First-principles data

At the r2SCAN+D3(BJ) level, Cd4SbAs3Br4 (Cm) (remark: doubtful: it relaxed to a cell whose proportions differ from the given one's by over 8%) shows an average electron effective mass of 0.27 m₀.

At the PBEsol+D3 level, Na2SrBr4 (C2/m) shows an average electron effective mass of 0.33 m₀.